Calculated properties

A surface Ru atom (bonded to 9 Ru, and to Al of the adsorbate; level with the adsorbate-free surface's top heavy atom; one of 2 alike) beside reacted AlCl3 (split into AlCl2 (on Ru) and Cl (on Ru)) on adsorbate-free Ru(0001) (coverage 0.99 per nm²) was studied in PBEsol ΔSCF on r2SCAN+rVV10 geometries (remark: its lab check passed, but had no case like this; other products may be lower), where its E$_B$(Ru 3d5/2) (E$_F$ = 0, calibrated to one experimental line) equals 279.49 eV and its ΔE$_B$(Ru 3d5/2) relative to the substrate line equals -0.51 eV.